DFT results

At the r2SCAN level, an extra Ti atom in amorphous SiO2 (charge 0, mean over cells) (remark: not checked against measurements; a learned potential made the glass; may be too low, as a lower state was found; a lower path may be missing; a saddle is unconfirmed) shows a barrier to migrate 10 Å from its lowest site of 2.97 eV.

According to rev-vdW-DF2, the saddle point for F migration into the Si-terminated (111) surface of NiSi2 (end states: most stable surface site and most stable subsurface site down to 2.58 Å, moving atom: the most weakly adsorbed of 5 F per cell (9.8 nm⁻²), others remain adsorbed) (remark: the saddle leads to a state with another adatom moved) has a largest displacement of a host atom (in the cell, from all its F atoms together) of 1.63 Å and a strain energy of the host lattice (in the cell, from all its F atoms together) of 2.38 eV.

At the PBE0-D3(BJ)//ωB97X-D3(BJ) level, Ta(CH3)3Cl2 + HBr → Ta(CH3)3BrCl + HCl (gas-phase protonolysis) (remark: the same calculation in ωB97M-V missed its lab check on transition metals' reaction enthalpies) shows a reaction enthalpy at 298 K of 3.0 kJ/mol.

According to HSE06 + transition-state theory with a kT/h prefactor, an intact Si–N bond near the interface between Si3N4 and Si(001) (1.8 Å into the amorphous Si3N4 from interface 1, total charge 0, reaction: among the atoms of Si-N + H2O, a step that breaks Si-N and O-H and forms Si-O and N-H) (remark: one path at one site in one model; a more direct path may be much lower; more than one step, with one saddle converged; not checked against measurements) has a log10 of the zero-point-corrected forward rate per second (at 125 °C) of -2.9, a log10 of the zero-point-corrected forward rate per second (at 400 °C) of 3.8, a log10 of the zero-point-corrected reverse rate per second (at 125 °C) of -6.0 and a log10 of the zero-point-corrected reverse rate per second (at 400 °C) of 2.0.

At the LDA level, La-substituted Pbca Hf0.5Zr0.5O2 (6.25% of cation sites) carrying both compensating (1.56%) and uncompensated (1.56%) vacancies on the O sublattice (0 GPa, Hf15Zr15La2O62 quasirandom supercell, single configuration) (remark: not checked against measurements) shows an energy relative to the polar Pca21 phase of -9.3 meV per formula unit.

At the r2SCAN+rVV10 level, an isolated slab with 6 metal-atom layers built from bulk P21/c ZrO2 in the (111) orientation (bare slab, 2 Y_Zr + 1 V_O per 49 Å² cell, Y in the 2nd cation layer) (remark: not checked against measurements) shows a solution energy (taking up bixbyite Y2O3 and giving off monoclinic ZrO2) of 0.119 eV per Y and a change on doping in the vacuum-level step (face near the dopants minus far face) of -0.74 eV.

At the RPBE on r2SCAN+rVV10 geometries level, a shorted capacitor of polar (Pca21) Hf0.5Zr0.5O2 (001) between Si-ended CoSi2(001) electrodes (8 cation planes thick, ordered alloy, fluorite-type CoSi2 strained to fit the film, abrupt single-domain model, polarization counted from cubic fluorite, with 1/2 O removed and 1/2 F added for each outermost cation at its top interface) (remark: not checked against measurements; the electrode is strained by up to 5.1%) shows a difference between the polarities in the two interfaces' mean electron barrier (polarized up minus down) of 0.36 eV and an energy difference between the polarities (polarized up minus down) of -0.15 J/m².

At the HSE06 level, Ag at an interstitial site (Ag(i)) in rhombohedral AlLaO3 (lowest-energy structure on the migration pathway) (remark: rough, as the host's stress is far from linear; a rival form or path lies close; not checked against measurements) shows a relaxation volume (charge +1, Fermi level at the valence band top) of 23.9 Å³ and a relaxation volume (charge +1, Fermi level at the conduction band bottom) of 22.4 Å³.